HSE06 on r2SCAN geometries predicts that substitutional Ta on the Si site at the C-core 30° Shockley partial in cubic silicon carbide (SiC) [F-43m, no. 216] (Burgers vector 1/6⟨112⟩, line along ⟨110⟩, glide plane (111), core structure: glide set, with its core atoms paired along the line, one defect per 12.3 Å of line) (remark: the same calculation in r2SCAN missed its lab check in Si) has a defect–dislocation binding energy at EF = EV + 0.53 eV, positive for attraction of 0.95 eV and a defect–dislocation binding energy at EF = EV + 2.23 eV, positive for attraction of 1.89 eV.